First-principles data

We ran DFT (r2SCAN) on a (11-20)-oriented surface of Ga1 Hg1 Sb1 Te1 (R3m) and found that its surface energy γ is 0.29 J m-2.

We ran DFT (r2SCAN) on a (1 0 0)-oriented surface of Fe1 Ni6 Zr2 (C2/m) and found that its surface energy γ is 2.33 J m-2.

We ran DFT (r2SCAN) on a (0 1 0)-oriented surface of Na3 O4 Sb1 (P2/c) and found that its surface energy γ is 0.71 J m-2.

When a (2 0 1)-oriented surface of Ba1 La2 O5 Pd1 (P4/mbm) is calculated with DFT (r2SCAN), the surface energy γ is 1.26 J m-2.

We ran DFT (r2SCAN) on a (1 1 2)-oriented surface of Co4 Mn3 Sn1 (I4/mmm) and found that its surface energy γ is 1.86 J m-2.

When a (1 0 0)-oriented surface of C4 Nb1 Zr3 (Pm-3m) is calculated with DFT (r2SCAN), the surface energy γ is 1.60 J m-2.

When a (1 2 0)-oriented surface of Ba5 I4 Sb1 (I4/m) is calculated with DFT (r2SCAN), the surface energy γ is 0.33 J m-2.

We ran DFT (r2SCAN) on the (131) surface of Ti3GaO (Cmcm) and found that its surface energy γ is 1.94 J m-2.

We ran DFT (r2SCAN) on the (11-20) surface of Zr2Fe3Si (P63/mmc) and found that its surface energy γ is 2.35 J m-2.

When a (0 1 1)-oriented surface of Mg1 O4 Te1 (P21/c) is calculated with DFT (r2SCAN), the surface energy γ is 1.08 J m-2.

When a (0 1 0)-oriented surface of Cu3 Ti1 (Pmmn) is calculated with DFT (r2SCAN), the surface energy γ is 2.08 J m-2.

When a (1 1 0)-oriented surface of Ag1 Al1 Hg2 Te4 (I-4) is calculated with r²SCAN+rVV10 (remark: perhaps lowered by a distortion), the surface energy γ is 0.44 J m-2.

When a (1 0 0)-oriented surface of B6 Rb1 (Pm-3m) is calculated with DFT (r2SCAN), the surface energy γ is 1.03 J m-2.

We ran DFT (r2SCAN) on the (100) surface of GeV2O7 (Pa-3) and found that its surface energy γ is 0.44 J m-2.

When a (2 2 -1)-oriented surface of B1 P2 Rb3 (C2/c) is calculated with DFT (r2SCAN), the surface energy γ is 0.24 J m-2.

When the (100) surface of Nb2O5 (Cmmm) is calculated with DFT (r2SCAN), the surface energy γ is 0.68 J m-2.

When a (1 1 0)-oriented surface of La1 P1 Rh3 (I4mm) is calculated with DFT (r2SCAN), the surface energy γ is 1.49 J m-2.

We ran r²SCAN+rVV10 on the (10-10) surface of S (R-3) and found that its surface energy γ is 0.20 J m-2.

We ran DFT (r2SCAN) on a (2 0 1)-oriented surface of B1 Ni1 Rh1 (Pnma) (no spin) and found that its surface energy γ is 2.41 J m-2.

When a (01-12)-oriented surface of Co8 Ga1 Hf3 (R3m) is calculated with DFT (r2SCAN), the surface energy γ is 2.40 J m-2.

When a (1 0 0)-oriented surface of Os1 Sb1 Se1 (P21/c) is calculated with r²SCAN+rVV10, the surface energy γ is 1.57 J m-2.

We ran DFT (r2SCAN) on the (10-11) surface of Ca2Au6Si3 (P-62m) and found that its surface energy γ is 0.97 J m-2.

We ran DFT (r2SCAN) on a (1 0 0)-oriented surface of In1 N1 Tm3 (Pm-3m) and found that its surface energy γ is 1.26 J m-2.

When a (2 1 1)-oriented surface of C1 Co6 Zr2 (Fm-3m) is calculated with DFT (r2SCAN), the surface energy γ is 2.42 J m-2.